formula  symmetry  case  functional  remark  result
Co2MnGa0.75Sb0.25  Fm-3m  random alloy  r²SCAN  -  mean abs. μ_spin in Co spheres 0.97 μB; mean abs. μ_spin in Mn spheres 3.11 μB; mean abs. μ_spin in Ga spheres 0.07 μB
V2PtSe6  C2/m  -  r²SCAN+rVV10  -  total DOS at the Fermi energy calculated with SOC 0.35 per eV per atom
SbAsSe3  Pnma  antimony vacancy (VSb), under the most favorable growth conditions for the defect  r²SCAN+rVV10 with HSE06 band edges  further charges may be stable  midgap formation energy 0.48 eV
hexagonal NdPO4(21-30) surface  -  O (out of Nd2P2O2) termination above NdPO3 (out of NdPO6), O, NdPO2 (out of Nd2P2O2), O, NdPO5 (out of NdPO6) and O, from the bulk band edges  HSE06  4f levels left out  ionization energy 8.63 eV